When the (101̄1) surface plane of FeNi₁₅Ga₂Sb₂ (#166) is calculated with r2SCAN meta-GGA, the surface formation energy is 1.79 J/m2.